RbKCdO<sub>2</sub> in I4mm, No. 107, (001) biaxial strain, ε<sub>∥</sub> = +3%, ε<sub>⊥</sub> = 0 by r2SCANh → computed E<sub>g</sub> 2.73 eV